DFT results

α-cristobalite SiO2(101) with 2.4 OSiMe3 and 2.4 OH per nm², C atom (in CO2; bonded to 2 O, and to C of the surface) of reacted CO2 (turned into C2H3O2 (with CH3 from the slab, on Si)), coverage 0.61 per nm²
functional: HSE06 ΔSCF on r2SCAN+rVV10 geometries
remark: not checked against measurements; one of several forms of this termination; other products may be lower; less sure, as electrons probably drifted into a level that the hole pulls down
EB(C 1s) − EB(C 1s of C bonded to 2 O in gas-phase CO2): -3.57 eV

HF-promoted aqueous-phase hydrolysis of the Ge-Si linkage in the Ge(SiH3)(OH)2-SiH3 cluster representing SiGe, with 3 extra water molecules treated explicitly, 1 mol L⁻¹ etchant, direct pathway involving no adduct
functional: r2SCAN-D4/SMD//B3LYP-D4
remark: this method missed its lab check; ωB97M-V's barriers for Ge and SiGe are far above those from measured etch rates
Gibbs free energy barrier at 25 °C (largest rise from the reactants or any preceding minimum): 150.7 kJ/mol
decadic logarithm of the Eyring–Polanyi rate per bond in s⁻¹ at 25 °C with etchant at 1 mol dm⁻³: -13.6